{"formula": "Zr2RuFeSe2", "sg": "R3m, #160", "xc": "PBE", "formation energy per atom [eV/atom]": -0.58}
{"formula": "WMoSe4", "sg": "P-3m1", "case": "neutral Se-on-W antisite, 36-atom cell", "xc": "LDA", "remark": "doubtful", "M_tot per cell [μ_B]": 0.009}
{"formula": "niobium monoxide", "sg": "Pm-3m, #221", "case": "substitutional Sb impurity at the Nb site, 8.33% Sb substitution", "xc": "PBE", "lattice parameter a [Å]": 4.271, "average bond length at the dopant site (4 nearest neighbors) [Å]": 2.290, "atomic volume change ΔΩ/Ω0 [%]": 2.663}
{"formula": "BeCdSSe", "sg": "R3m, #160", "case": "substitutional Sb impurity at the S site, substituted fraction x = 1/7", "xc": "LDA", "lattice parameter a [Å]": 3.824, "c lattice constant [Å]": 19.43, "mean dopant–nearest-neighbour distance [Å]": 2.313, "atomic volume change ΔΩ/Ω0 [%]": 2.358}
{"formula": "ferroelectric LN", "xc": "HSEsol", "calculated band gap Eg [eV]": 4.93, "expt.": "band gap = 4.0 eV (approximate value)"}
{"formula": "PtCu3", "sg": "Pm-3m, #221", "case": "substitutional Zn impurity at the Pt site, substituted fraction x = 1/8", "xc": "PBE", "lattice parameter a [Å]": 3.721, "average bond length at the dopant site (12 nearest neighbors) [Å]": 2.615, "atomic volume change ΔΩ/Ω0 [%]": -0.447}
{"formula": "cadmium(II) iodide", "sg": "R-3m, #166", "case": "nanosheet, number of layers: 1", "xc": "r2SCAN+rVV10", "electron affinity [eV]": 3.76}
{"formula": "ordered W0.5Mo0.5Se1.5Te0.5", "case": "nanosheet", "xc": "PBE", "remark": "doubtful", "VBM depth below vacuum [eV]": 5.30}